Calculated properties

## B segregated to the coincidence interface between Ru(0001) and Si-terminated 3C-SiC(111), one impurity atom per 0.76 nm², near-coincidence match of 4:3 surface cells, in-plane rotation 30°, misfit accommodated by straining SiC 1.4% and 1.4%
RPBE results
remark: the same calculation in r2SCAN missed its lab check; an idealized interface, with no sites tried inside the SiC; a lower, rearranged form isn't counted
Rice-Wang change in work of separation per solute atom, solute on the Ru fracture surface (negative if embrittling): 0.35 eV

## Ru-doped Σ5 (310)[001] symmetric tilt grain boundary of bcc Mo, 1 solute atom per 0.78 nm²
r2SCAN results
remark: only its sign was checked against measurements
Rice-Wang strengthening energy per solute atom (positive = strengthening, negative = embrittling), solute left at its as-cleaved site: -0.20 eV
ΔW<sub>sep</sub> (solute at its as-cleaved surface site): -0.04 J/m2

## hcp-Ru STGB (10-11)[1-210] with Sc solute, 1 solute atom per 0.66 nm²
PBEsol results
remark: only its sign in r2SCAN was checked against measurements
Rice-Wang embrittlement energy per solute atom, signed negative for embrittlers and positive for cohesion enhancers, solute at its lowest-energy site on either fracture surface: -1.37 eV

## interstitial O at the Σ3 (112)[1-10] symmetric tilt grain boundary in L12 Al3Sc, 1 solute atom per 1.64 nm²
RPBE results
remark: not checked against measurements; the cut leaves faces that lie above the crystal's plain ones
Rice-Wang embrittlement energy per solute atom, signed negative for embrittlers and positive for cohesion enhancers, solute at its lowest-energy site on either fracture surface: -0.46 eV

## interstitial O at the B20 CoSi(001)/Ti-terminated TiN(111) interface, one impurity atom per 1.15 nm², near-coincidence match of 6:15 surface cells, in-plane rotation 0°, misfit accommodated by straining TiN 1.5% and -2.4%
RPBE results
remark: the same calculation in r2SCAN missed its lab check; an idealized interface, with no sites tried inside the TiN; the interface was relaxed in a higher electronic state; the conductor would break within itself first
change in Griffith work of interfacial separation per solute atom (Rice-Wang, negative if embrittling), solute on the TiN fracture surface: -2.71 eV

## Zr impurity at the fcc-Cu Σ13(320)[001] STGB, 1 solute atom per 0.69 nm²
PBEsol results
remark: only its sign in r2SCAN was checked against measurements
Rice-Wang embrittlement energy per solute atom, signed negative for embrittlers and positive for cohesion enhancers, solute at its lowest-energy site on either fracture surface: 0.87 eV

## interstitial B at the coincidence interface of NiAl(110) with bcc Ta(110), one solute atom per 0.70 nm², matched at 2:3 surface cells, rotated by 0°, Ta strained by 0.1% and 0.1%
r2SCAN results
remark: this method missed its lab check; an idealized interface, with no sites tried inside the Ta; the conductor would break within itself first
Rice-Wang change in work of separation per solute atom, solute on the Ta fracture surface (negative if embrittling): 0.96 eV
ΔW<sub>sep</sub> (solute on the Ta fracture surface): 0.22 J/m2

## F interstitial at the (101) twin boundary in MnP-type NiSi, 1 solute atom per 1.01 nm²
r2SCAN results
remark: not checked against measurements; the fracture surfaces are metastable
Rice-Wang embrittlement energy per solute atom, signed negative for embrittlers and positive for cohesion enhancers, solute at its lowest-energy site on either fracture surface: -2.61 eV
W<sub>sep</sub>(segregated) − W<sub>sep</sub>(clean), solute at the lowest-energy site on either fracture surface: -0.41 J/m2
segregation energy at the free surface for the solute in its preferred site on either fracture surface, zero at an interstitial site in bulk NiSi (negative = segregates): -4.61 eV

## P_Cu substitution at the CSL Σ5 (310)[001] symmetric tilt boundary in θ CuAl<sub>2</sub>, 1 solute atom per 0.91 nm²
r2SCAN results
remark: not checked against measurements
Rice-Wang embrittlement energy per solute atom, signed negative for embrittlers and positive for cohesion enhancers, solute at its lowest-energy site on either fracture surface: -0.95 eV
W<sub>sep</sub>(segregated) − W<sub>sep</sub>(clean), solute at the lowest-energy site on either fracture surface: -0.17 J/m2
segregation energy at the free surface for the solute in its preferred site on either fracture surface, zero at a substitutional site in bulk CuAl<sub>2</sub> (negative = segregates): -1.41 eV

## Si at the coincidence interface of Rh(111) with Ti-terminated TiN(111), one solute atom per 1.00 nm², matched at 16:13 surface cells, rotated by 13.9°, TiN strained by -0.4% and -0.4%
r2SCAN results
remark: this method missed its lab check; an idealized interface, with no sites tried inside the TiN; the conductor would break within itself first
change in Griffith work of interfacial separation per solute atom (Rice-Wang, negative if embrittling), solute on the TiN fracture surface: 1.01 eV
solute effect on work of separation, ΔW<sub>sep</sub> per unit area, solute on the TiN cleavage surface: 0.16 J/m2

## S substituting for Mo at the coincidence interface of tetragonal MoSi2(110) with two sheets of graphene, one solute atom per 0.71 nm², matched at 4:13 surface cells, rotated by 13.9°, graphene strained by 2.1% and 1.8%
RPBE+D4 results
remark: the same calculation in r2SCAN missed its lab check; an idealized interface, with no sites tried inside the graphene
change in Griffith work of interfacial separation per solute atom (Rice-Wang, negative if embrittling), solute on the MoSi<sub>2</sub> fracture surface: -1.89 eV

## hydrogen at the coincidence-lattice interface of copper (111) with the tantalum-terminated (0001) face of WC-type TaN, one impurity atom per 0.66 nm², near-coincidence match of 4:3 surface cells, in-plane rotation 30°, misfit accommodated by straining TaN -0.6% and -0.6%
PBEsol results
remark: the same calculation in r2SCAN missed its lab check; an idealized interface, with no sites tried inside the TaN; the conductor would break within itself first
Rice-Wang change in work of separation per solute atom, solute on the Cu fracture surface (negative if embrittling): -0.12 eV

## interstitial N at the coincidence interface of C54 TiSi2(001) with two sheets of graphene, one solute atom per 0.59 nm², matched at 1:4 surface cells, rotated by 0.1°, graphene strained by -2.8% and -3.4%, with a the shortest axis and c the longest
r2SCAN+rVV10 results
remark: the same calculation in r2SCAN missed its lab check; an idealized interface, with no sites tried inside the graphene; may not be fully relaxed
Rice–Wang ΔW<sub>sep</sub> per solute atom (solute on the graphene fracture surface, < 0 if embrittling): 5.81 eV
change in the work of separation per area (solute on the graphene fracture surface): 1.58 J/m²

## Zn at the Σ5 (001) twist boundary in face-centred cubic Rh, 1 solute atom per 0.72 nm²
r2SCAN results
remark: only its sign was checked against measurements
Rice-Wang embrittlement energy per solute atom, signed negative for embrittlers and positive for cohesion enhancers, solute at its lowest-energy site on either fracture surface: -0.38 eV
W<sub>sep</sub>(segregated) − W<sub>sep</sub>(clean), solute at the lowest-energy site on either fracture surface: -0.08 J/m2

## Cu(111)/double-layer graphene coincidence interface containing S, one solute atom per 0.66 nm², matched at 12:13 surface cells, rotated by 16.1°, graphene strained by -1.5% and -1.5%
RPBE+D4 results
remark: the same calculation in r2SCAN missed its lab check; an idealized interface, with no sites tried inside the graphene
Rice–Wang ΔW<sub>sep</sub> per solute atom (solute on the graphene fracture surface, < 0 if embrittling): 3.54 eV

## interstitial N at the metastable form of the coincidence interface of IrAl(110) with O-terminated α-quartz SiO2(0001), one impurity atom per 1.27 nm², near-coincidence match of 10:6 surface cells, in-plane rotation 0°, misfit accommodated by straining SiO<sub>2</sub> 1.4% and -0.6%
r2SCAN results
remark: this method missed its lab check; an idealized interface, with no sites tried inside the SiO2; the partner has distorted; the clean interface may be only metastable; the host has moments that may be an artifact; the conductor would break within itself first; the fracture surfaces are metastable; the bare oxygen-rich face may have a lower form
change in Griffith work of interfacial separation per solute atom (Rice-Wang, negative if embrittling), solute on the IrAl fracture surface: -0.54 eV
solute effect on work of separation, ΔW<sub>sep</sub> per unit area, solute on the IrAl cleavage surface: -0.07 J/m2

## W_Ni at the Σ5 (310)[001] STGB of CsCl-type NiAl, 1 solute atom per 0.78 nm²
RPBE results
remark: not checked against measurements
Rice-Wang embrittlement energy per solute atom, signed negative for embrittlers and positive for cohesion enhancers, solute at its lowest-energy site on either fracture surface: 0.45 eV

## Ru impurity at the coincidence-matched Cu(111)/Ta(110) (bcc) heterointerface, solute coverage 1 atom per 0.78 nm², 14:10 coincidence cell, 10.2° rotation, Ta strained 3.1% and -2.7%
PBEsol results
remark: the same calculation in r2SCAN missed its lab check; an idealized interface, with no sites tried inside the Ta; the conductor would break within itself first
Rice-Wang change in work of separation per solute atom, solute on the Ta fracture surface (negative if embrittling): 0.24 eV

## As on the Si site at the coincidence interface between tetragonal MoSi<sub>2</sub>(110) and Ti-terminated TiN(111), one impurity atom per 0.71 nm², near-coincidence match of 4:9 surface cells, in-plane rotation 0.1°, misfit accommodated by straining TiN 0.9% and 0.6%
RPBE results
remark: the same calculation in r2SCAN missed its lab check; an idealized interface, with no sites tried inside the TiN; the conductor would break within itself first
change in Griffith work of interfacial separation per solute atom (Rice-Wang, negative if embrittling), solute on the MoSi<sub>2</sub> fracture surface: -0.56 eV

## rhenium at the [1-10] tilt Σ3 (112) symmetric coincidence-site-lattice grain boundary in BCC W, 1 solute atom per 0.74 nm²
r2SCAN results
remark: only its sign was checked against measurements
Rice-Wang embrittlement energy per solute atom, signed negative for embrittlers and positive for cohesion enhancers, solute at its lowest-energy site on either fracture surface: -0.16 eV
W<sub>sep</sub>(segregated) − W<sub>sep</sub>(clean), solute at the lowest-energy site on either fracture surface: -0.03 J/m2

## Cu at the coincidence interface of Mo(110) with bcc Ta(110), one solute atom per 0.63 nm², matched at 9:8 surface cells, rotated by 19.5°, Ta strained by 1.1% and 1.1%
RPBE results
remark: the same calculation in r2SCAN missed its lab check; an idealized interface, with no sites tried inside the Ta; an atom of the conductor has entered the other material
Rice-Wang change in work of separation per solute atom, solute on the Ta fracture surface (negative if embrittling): -1.43 eV

## interstitial N at the coincidence interface of B20 CoSi(001) with bcc Ta(110), one solute atom per 1.15 nm², matched at 6:15 surface cells, rotated by 1°, Ta strained by 2.7% and -3.2%
r2SCAN results
remark: this method missed its lab check; an idealized interface, with no sites tried inside the Ta; the host has moments that may be an artifact; the interface was relaxed in a higher electronic state; the conductor would break within itself first
change in Griffith work of interfacial separation per solute atom (Rice-Wang, negative if embrittling), solute on the CoSi fracture surface: 2.06 eV
solute effect on work of separation, ΔW<sub>sep</sub> per unit area, solute on the CoSi cleavage surface: 0.29 J/m2

## S substituting for Si at the metastable form of the coincidence interface of C54 TiSi2(001) with N-terminated wurtzite AlN(000-1), one solute atom per 0.79 nm², matched at 4:9 surface cells, rotated by 0.1°, AlN strained by 2.5% and 1.9%, with a the shortest axis and c the longest
r2SCAN results
remark: this method missed its lab check; an idealized interface, with no sites tried inside the AlN; the clean interface may be only metastable; the conductor would break within itself first
change in Griffith work of interfacial separation per solute atom (Rice-Wang, negative if embrittling), solute on the TiSi<sub>2</sub> fracture surface: -1.73 eV
solute effect on work of separation, ΔW<sub>sep</sub> per unit area, solute on the TiSi<sub>2</sub> cleavage surface: -0.35 J/m2

## atom of chlorine replacing aluminum at the coincidence interface joining the (111) face of Al<sub>3</sub>Sc to the (0001) face of ruthenium, solute coverage 1 atom per 0.87 nm², 3:13 coincidence cell, 16.1° rotation, Ru strained 2.7% and 2.7%
r2SCAN results
remark: this method missed its lab check; an idealized interface, with no sites tried inside the Ru; the two sides sheared, so it depends on the coverage; the conductor would break within itself first
Rice-Wang change in work of separation per solute atom, solute on the Ru fracture surface (negative if embrittling): -1.94 eV
ΔW<sub>sep</sub> (solute on the Ru fracture surface): -0.36 J/m2